DFT results

HSE06 predicts that Li substituting for Al in Al12W [Im-3] (1 in every 48 substituted) has a density of states within about 0.4 eV of the Fermi level of 0.302 states/eV per atom.

r²SCAN predicts that Fe3HoB2 [P6/mmm] has a density of states within about 0.4 eV of the Fermi level of 1.042 states/eV per atom, a spin polarisation near the Fermi level of -69.95 % and a largest spin moment on one atom of 3.467 μB.

rMS-RPBEl gives neutral C in an interstitial position in SnInPt2Ba [P-1] (calculated in a cell of 30 atoms) a density of states within about 0.4 eV of the Fermi level of 0.521 states/eV per atom.

PBEsol gives Zn substituting for In in In2PdHf [P4/mmm] (1 in every 16 substituted) a density of states within about 0.4 eV of the Fermi level of 0.432 states/eV per atom.